| formula | system | theory | remark | quadrupole coupling C_Q of ¹⁷O [MHz] |
|---|---|---|---|---|
| amorphous InGaZnO4 with a low mass density of 5.53 g cm⁻³ | O atom (bonded to 3 In and 1 Zn at 2.06 to 2.20 Å), defect-free, melt-quenched sample 8 | r²SCAN with semicore states | such values missed their lab check; a learned potential made the glass | -2.04 |